Ba3 Mo1 O6 (010) surface (No. 12), 9.1 Å film; PBEsol (remark: doubtful: the cells may differ in a second way, such as a distortion that only some of them made, so their differences needn't come from the stated change); valence band maximum below the vacuum level: 4.79 eV